Computed values

β-Si₃N₄, complex formed by a P atom occupying a Si lattice site and a C atom occupying a Si lattice site, charge -1, atom: N with 1 P at 1.54 Å and 1 Si at 1.66 Å, 1.5 Å from the defect by r2SCAN => ground-state Bader charge of N -2.15 e, N Bader charge variation ΔQ with respect to the perfect lattice 0.16 e
hydroxylated α-cristobalite SiO₂(101) (single silanols, 4.9 OH/nm²), N atom (in C9H17HfN2O3; bonded to 2 C and Hf; accepting an H bond from O; one of 2 alike) of the adsorbed product of the step O-Hf(C5H5)(NMe2)2* + O3 → O-Hf(C5H5)(NMe2)(NMeCH2-OOOH)* (earlier: HfCp(NMe2)3 binds at O-H and loses NMe2 as HNMe2), surface coverage 0.61 nm⁻² by r²SCAN on r²SCAN+rVV10 geometries (remark: the product may have lower forms) => ground-state Bader charge of N -1.29 e, net Bader charge of the core-ionized nitrogen atom, core-hole charge included -1.21 e, Bader electrons gained by the adsorbate upon core-hole creation (overestimates the charge transfer) 0.15, highest minus lowest initial-state N 1s core-level shift (CLS) among like atoms 0.07 eV
wurtzite GaN, B atom occupying a Ga lattice site, in the q = 0 charge state by r2SCAN => average net Bader charge of 4 nitrogen atoms at a distance of 1.7 Å from the defect centre -1.73 e, average net Bader charge of 12 gallium atoms at a distance of 3.1 Å from the defect centre 1.60 e, Bader effective charge of an individual N atom at a distance of 3.3 Å from the defect center -1.61 e
Ru(0001)-(1×1)-H with H in all fcc hollows, N atom (in C11H24N3Zr, which has no bond to the surface; bonded to 2 C and Zr; one of 2 alike) of reacted ZrCp(NMe2)3 (turned into C11H24N3Zr (with H from the slab, with no bond to the surface)), surface coverage 0.99 nm⁻² by r²SCAN on r²SCAN+rVV10 geometries (remark: other products may be lower; the hole is probably overscreened in this small cell; a charge-transfer final state, so the main line may lie higher) => net Bader charge of the core-ionized nitrogen atom, core-hole charge included -1.21 e, Bader electrons gained by the adsorbate upon core-hole creation (overestimates the charge transfer) 0.78
wurtzite AlN in P6₃mc, complex formed by a N monovacancy and a Mg atom occupying an Al lattice site, charge 0, atom: N with 3 Al at 1.84 to 1.85 Å and 1 Mg at 2.01 Å, 2.0 Å from the defect by r2SCAN (remark: the vacancy's electrons may be shared out unevenly) => ground-state Bader charge of N -2.37 e, N Bader charge variation ΔQ with respect to the perfect lattice 0.03 e
sinoite (Si₂N₂O), interstitial H atom, in the q = +1 charge state by r2SCAN => average net Bader charge of 2 nitrogen atoms at a distance of 2.8 Å from the defect centre -2.30 e, Bader effective charge of an individual N atom at a distance of 2.9 Å from the defect center -2.31 e, Bader effective charge of an individual Si atom at a distance of 3.0 Å from the defect center 3.13 e, Bader effective charge of an individual N atom at a distance of 3.0 Å from the defect center -2.30 e, average net Bader charge of 2 silicon atoms at a distance of 3.2 Å from the defect centre 3.13 e, Bader effective charge of an individual O atom at a distance of 3.3 Å from the defect center -1.64 e